Computed values

ordered SrSnAs0.5P0.5 [P4mm, tetragonal] / r2SCAN+rVV10 / principal component of the electric field gradient at the arsenic site 18.6 ×10²¹ V/m² / As-site field-gradient asymmetry parameter 0.00 / magnitude of CQ(As) 140 MHz / highest-frequency As NQR line 70.0 MHz / principal component of the electric field gradient at the phosphorus site 7.13 ×10²¹ V/m² / P-site field-gradient asymmetry parameter 0.00
Sc2CrRe3 [R-3m, rhombohedral] / r2SCAN / principal component of the electric field gradient at the scandium site -0.52 ×10²¹ V/m² / Sc-site field-gradient asymmetry parameter 0.00 / magnitude of CQ(Sc) 2.74 MHz / highest-frequency Sc NQR line 0.587 MHz / principal component of the electric field gradient at the chromium site -3.90 ×10²¹ V/m² / Cr-site field-gradient asymmetry parameter 0.00
Zn2SiSe4 [I-42m, tetragonal] / r2SCAN / principal component of the electric field gradient at the zinc site 0.52 ×10²¹ V/m² / Zn-site field-gradient asymmetry parameter 0.00 / magnitude of CQ(Zn) 1.54 MHz / highest-frequency Zn NQR line 0.462 MHz / principal component of the electric field gradient at the silicon site 0.28 ×10²¹ V/m² / Si-site field-gradient asymmetry parameter 0.00
Dy3CuSnS7 [P63, hexagonal] / r2SCAN / principal component of the electric field gradient at the copper site 9.70 ×10²¹ V/m² / Cu-site field-gradient asymmetry parameter 0.00 / magnitude of CQ(Cu) 51.6 MHz / highest-frequency Cu NQR line 25.8 MHz / principal component of the electric field gradient at the tin site -3.28 ×10²¹ V/m² / Sn-site field-gradient asymmetry parameter 0.00
BaPd2InSi [P4/nmm, tetragonal] / r2SCAN / principal component of the electric field gradient at the barium site 3.35 ×10²¹ V/m² / Ba-site field-gradient asymmetry parameter 0.00 / magnitude of CQ(Ba) 19.1 MHz / highest-frequency Ba NQR line 9.55 MHz / principal component of the electric field gradient at the indium site -4.12 ×10²¹ V/m² / In-site field-gradient asymmetry parameter 0.00
LaNiPdGa2 [P4/nmm, tetragonal] / r2SCAN / principal component of the electric field gradient at the lanthanum site 2.28 ×10²¹ V/m² / La-site field-gradient asymmetry parameter 0.00 / magnitude of CQ(La) 11.4 MHz / highest-frequency La NQR line 2.44 MHz / principal component of the electric field gradient at the nickel site 3.37 ×10²¹ V/m² / Ni-site field-gradient asymmetry parameter 0.00
Y3RhPt2Sn3 [P-62m, hexagonal] / r2SCAN / principal component of the electric field gradient at the yttrium site 2.60 ×10²¹ V/m² / Y-site field-gradient asymmetry parameter 0.33 / principal component of the electric field gradient at the rhodium site 7.01 ×10²¹ V/m² / Rh-site field-gradient asymmetry parameter 0.00 / principal component of the electric field gradient at the tin site 4.84 ×10²¹ V/m² / Sn-site field-gradient asymmetry parameter 0.30
Na3PaF8 [Pm-3m, cubic] / r2SCAN / principal component of the electric field gradient at the sodium site 0.198 ×10²¹ V/m² / Na-site field-gradient asymmetry parameter 0.00 / magnitude of CQ(Na) 0.499 MHz / highest-frequency Na NQR line 0.249 MHz / principal component of the electric field gradient at the protactinium site 0.00 ×10²¹ V/m² / principal component of the electric field gradient at the fluorine site 4.60 ×10²¹ V/m²